DFT results

r2SCAN gives the (100) surface of InBiGaAlSb4 [I-4] (9.6 Å film) (remark: doubtful: it includes the strain energy of another functional's geometry) a γ_surf of 0.42 J/m².

PBE predicts that the (100) surface of tetragonal HfTe₈W [P422, tetragonal] (slab thickness = 19.4 Å) (remark: doubtful: it includes the strain energy of another functional's geometry) has a γ_surf of 0.10 J/m².

r2SCAN predicts that the (001) surface of MoAlB MAB phase [Cmcm] (4.6 Å film) has a γ_surf of 2.90 J/m².

r2SCAN gives the (100) surface of layered perovskite LaLiO₄Ti (slab thickness = 9.4 Å) a γ_surf of 1.02 J/m².

PET-OMat-S (machine-learned potential) gives the (11-20) surface of CdHgTe2 [P3m1] (4.6 Å film) a γ_surf of 0.10 J/m².

PBE gives the (001) surface of α-strontium disilicide (slab thickness = 6.5 Å) (remark: doubtful: it includes the strain energy of another functional's geometry) a γ_surf of 0.82 J/m².

LDA gives the (100) surface of tetragonal As₂Pd₂Sr [I4/mmm, tetragonal] (slab thickness = 8.7 Å) (remark: doubtful: it includes the strain energy of another functional's geometry) a γ_surf of 0.97 J/m².

PBE gives the (110) surface of tetragonal CHf₂N₂Ti [I4/mmm, tetragonal] (slab thickness = 8.9 Å) a γ_surf of 1.44 J/m².

PET-OMAD-S (machine-learned potential) predicts that the (110) surface of orthorhombic AlGaInPSb₂ [C222₁, orthorhombic] (slab thickness = 17.2 Å) has a γ_surf of 0.62 J/m².

EAM (force field) gives the (010) surface of TaW2Mo [Cmm2] (9.0 Å film) a γ_surf of 2.33 J/m².

r2SCAN+D3(BJ) predicts that the (110) surface of rock-salt LaAs [Fm-3m] (10.9 Å film) (remark: doubtful: it includes the strain energy of another functional's geometry) has a γ_surf of 1.41 J/m².

RPBE predicts that the (100) surface of orthorhombic CuNi₂Sn [Ama2, orthorhombic] (slab thickness = 4.3 Å) (remark: doubtful: it includes the strain energy of another functional's geometry) has a γ_surf of 1.11 J/m².

PET-MAD-S 1.6+D3(BJ) (machine-learned potential) gives the (311) surface of cubic CaCl₂ (calcium chloride) [Fm-3m, cubic] (slab thickness = 10.0 Å) a γ_surf of 0.42 J/m².

RPBE gives the (010) surface of GeSe2O6 [P21/c] (7.0 Å film) a γ_surf of 0.39 J/m².

LDA predicts that the (001) surface of β-molybdenum monoboride (slab thickness = 7.7 Å) has a γ_surf of 4.12 J/m².

PBEsol predicts that the (110) surface of tetragonal AgAuCoGa [P4mm, tetragonal] (slab thickness = 4.1 Å) has a γ_surf of 1.29 J/m².

PET-OMat-S (machine-learned potential) gives the (10-10) surface of rhombohedral As₂Cu₄Sr [R-3m, rhombohedral] (slab thickness = 6.1 Å) a γ_surf of 0.84 J/m².

PBE predicts that the (0001) surface of α-quartz germania (slab thickness = 5.7 Å) has a γ_surf of 1.52 J/m².

PBEsol predicts that the (110) surface of bcc tantalum (slab thickness = 7.0 Å) has a γ_surf of 2.63 J/m². Measurements on Ta (Im-3m) find a mean surface energy of 2.5 J/m² (at the melting point).

PBEsol gives the (11-20) surface of hexagonal AlAu₂Sn [P-6m2, hexagonal] (slab thickness = 4.1 Å) a γ_surf of 0.72 J/m².

rVV10 gives the (100) surface of WGe2 [I4/mmm] (8.3 Å film) (remark: doubtful: it includes the strain energy of another functional's geometry) a γ_surf of 1.90 J/m².

BLYP predicts that the (010) surface of orthorhombic Ca₂PtZn [Amm2, orthorhombic] (slab thickness = 8.5 Å) has a γ_surf of 0.77 J/m².

PET-OMat-S (machine-learned potential) gives the (100) surface of tetragonal CaCoFeP₂ [I-4m2, tetragonal] (slab thickness = 3.8 Å) a γ_surf of 1.43 J/m².

PET-OMat-S (machine-learned potential) predicts that the (100) surface of D022 Ni₃V (slab thickness = 7.1 Å) has a γ_surf of 2.69 J/m².

CHGNet 0.3.0 (machine-learned potential) gives the (010) surface of orthorhombic CuHf₂Ni [Amm2, orthorhombic] (slab thickness = 9.7 Å) a γ_surf of 1.37 J/m².

PET-OMAD-S (machine-learned potential) gives the (11-20) surface of YCoO3 [R-3c] (5.3 Å film) a γ_surf of 1.22 J/m².

LAK predicts that the (100) surface of monoclinic CuLiO₂ [C2/m, monoclinic] (slab thickness = 12.5 Å) (remark: doubtful: it includes the strain energy of another functional's geometry) has a γ_surf of 0.26 J/m².

LDA (VWN) gives the (110) surface of fcc copper (slab thickness = 5.0 Å) (remark: doubtful: it includes the strain energy of another functional's geometry) a γ_surf of 2.11 J/m². In the lab, Cu (Fm-3m) shows a mean surface energy of 1.65 J/m² (solid-vapor).

LDA gives the (11-20) surface of rhombohedral ordered In₀.₅Ga₀.₅P₀.₂₅As₀.₇₅ [R3m, rhombohedral] (slab thickness = 8.2 Å) a γ_surf of 0.64 J/m².

PET-OMat-S (machine-learned potential) predicts that the (11-20) surface of rhombohedral ordered Ga₀.₇₅Al₀.₂₅P₀.₅As₀.₅ [R3m, rhombohedral] (slab thickness = 9.8 Å) has a γ_surf of 0.67 J/m².

PET-OMat-S (machine-learned potential) gives the (110) surface of tetragonal GeSiW [I4mm, tetragonal] (slab thickness = 11.5 Å) a γ_surf of 1.69 J/m².

MACE-MPA-0 (machine-learned potential) gives the (11-20) surface of rhombohedral NiAl (nickel monoaluminide) [R-3m, rhombohedral] (slab thickness = 4.1 Å) a γ_surf of 1.63 J/m².